At the rev-vdW-DF2 level, Au adatom on freestanding monolayer 1T-SnS2 (remark: such values missed their lab check) shows a transition level ε(2+/+) measured from the VBM of -0.90 eV, a transition level ε(2+/+) measured down from the CBM of 2.38 eV, an ε(+2/+1) vs. vacuum of -7.84 eV, a transition level ε(+/0) measured from the VBM of 1.00 eV, a transition level ε(+/0) measured down from the CBM of 0.48 eV and an ε(+1/0) vs. vacuum of -5.94 eV.